At the PBEsol level, a neutral Ru vacancy in Sr2GdRuO6 (space group P21/c) (40-atom cell) (remark: not the ground state) shows an average outward displacement of the defect's nearest neighbors of 0.192 Å and a largest host-atom relaxation distance of 0.526 Å.
According to r2SCAN, LaY5Al4 (space group P4/mmm) has a formation energy from the elements of -0.37 eV per atom.
According to SCAN+rVV10, As substituting for Se (site 1 of 2) in a sheet of ReSeTe (1 in 12) (remark: doubtful: it includes the strain energy of another functional's geometry) has a substitutional energy of 0.94 eV.
At the r2SCAN level, a (101) film of EuAgSeF (about 11 Å thick) shows a density of electronic states g(E) within roughly 0.2 eV on either side of the Fermi level of 1.749 states/eV per atom, a near-EF spin polarization of 99.04 % and a largest on-site spin moment of 6.796 μB.